optB88-vdW run on alpha-SnO (P4/nmm) finished: lowest optical phonon frequency at Γ (imaginary shown as negative) = 111.7 cm-1
DFT-LDA run on rhombohedral TlSe3Cl (#160) finished: lowest optical phonon frequency at Γ (imaginary shown as negative) = -59.59 cm-1
rev-vdW-DF2 run on cubic CO (#198) finished: lowest optical phonon frequency at Γ (imaginary shown as negative) = -27.84 cm-1
DFT-LDA run on tetragonal MgCu2SnTe4 (#111) finished: lowest optical phonon frequency at Γ (imaginary shown as negative) = 41.41 cm-1
MACE-MPA-0 (machine-learned potential) run on hexagonal Ca2Cu2PAs (#187), [1-100] axis strained uniaxially by -0.8% finished: lowest optical phonon frequency at Γ (imaginary shown as negative) = 83.03 cm-1
DFT (PBEsol) run on tetragonal MgCd4O5 (#87), (100) biaxial strain, ε = -1% finished: lowest optical phonon frequency at Γ (imaginary shown as negative) = 106.7 cm-1
DFT (PBEsol) run on beta-MoGe2 (#139), +1.6% strain along [001], no Poisson relaxation finished: lowest optical phonon frequency at Γ (imaginary shown as negative) = 188.4 cm-1
r2SCAN meta-GGA run on InGa3P4 (Pm), at 3 GPa finished: lowest optical phonon frequency at Γ (imaginary shown as negative) = 57.79 cm-1
DFT (PBEsol) run on tetragonal Ta3NbW2 (#123) finished: lowest optical phonon frequency at Γ (imaginary shown as negative) = 65.21 cm-1
DFT (PBEsol) run on rhombohedral In2Ga2P3Sb (#160) finished: lowest optical phonon frequency at Γ (imaginary shown as negative) = 40.65 cm-1, mean phonon thermal conductivity κph at a temperature of 300 K = 22.47 W m⁻¹ K⁻¹, κ_lat ⊥ c at room temperature = 24.81 W m⁻¹ K⁻¹, κl,avg (300 K, no isotope scattering) = 22.84 W m⁻¹ K⁻¹
r2SCAN meta-GGA run on tetragonal MgCd4Se5 (#82) finished: lowest optical phonon frequency at Γ (imaginary shown as negative) = 48.92 cm-1, mean phonon thermal conductivity κph at a temperature of 300 K = 4.933 W m⁻¹ K⁻¹, κ_lat ⊥ c at room temperature = 5.061 W m⁻¹ K⁻¹, κl,avg (300 K, no isotope scattering) = 5.005 W m⁻¹ K⁻¹
HSE06 hybrid DFT run on SrIrRhB2 (I-4m2) finished: lowest optical phonon frequency at Γ (imaginary shown as negative) = 95.41 cm-1
r2SCAN meta-GGA run on chalcopyrite ZnSnSb2, (110) biaxial strain, ε = -0.75% finished: lowest optical phonon frequency at Γ (imaginary shown as negative) = 47.84 cm-1
PET-OMat-S (machine-learned potential) run on rhombohedral Cd4Hg3S6Se (#160), P = 1 GPa finished: lowest optical phonon frequency at Γ (imaginary shown as negative) = 16.83 cm-1
BEEF-vdW run on rhombohedral HgZn3S3Se (#160) finished: lowest optical phonon frequency at Γ (imaginary shown as negative) = 23.31 cm-1
DFT (PBEsol) run on AuZn2Al (I-4m2) finished: lowest optical phonon frequency at Γ (imaginary shown as negative) = 100.2 cm-1
HSEsol run on trigonal In2AlNAs2 (#156) finished: lowest optical phonon frequency at Γ (imaginary shown as negative) = 40.08 cm-1
r2SCAN+D3(BJ)-ATM run on rhombohedral LaAlIn2O6 (#148) finished: lowest optical phonon frequency at Γ (imaginary shown as negative) = 104.9 cm-1, relative permittivity εr (electronic contribution, averaged over directions) = 3.749, orientationally averaged refractive index in the long-wavelength limit = 1.936, extraordinary minus ordinary refractive index = -0.026
r2SCAN meta-GGA run on CuIn (P6/mmm) finished: lowest optical phonon frequency at Γ (imaginary shown as negative) = 60.48 cm-1
revPBE0 run on CdZn3S3Te (Cm), +3% uniaxial strain along [100] finished: lowest optical phonon frequency at Γ (imaginary shown as negative) = 39.78 cm-1
DFT (PBEsol) run on VMoN2 (Pnnm) finished: lowest optical phonon frequency at Γ (imaginary shown as negative) = 121.6 cm-1, total EPC strength λ = 0.840, electron mean free path at room temperature = 3.495 nm
PET-OMat-S (machine-learned potential) run on Fe3CoNi2 (Pmmm) finished: lowest optical phonon frequency at Γ (imaginary shown as negative) = 80.04 cm-1
r2SCAN meta-GGA run on tetragonal Rh2ZnGe (#123) finished: lowest optical phonon frequency at Γ (imaginary shown as negative) = 92.93 cm-1
r2SCAN meta-GGA run on tetragonal Ca4SbTe2Cl (#139) finished: lowest optical phonon frequency at Γ (imaginary shown as negative) = 32.43 cm-1, relative permittivity εr (electronic contribution, averaged over directions) = 5.937, orientationally averaged refractive index in the long-wavelength limit = 2.437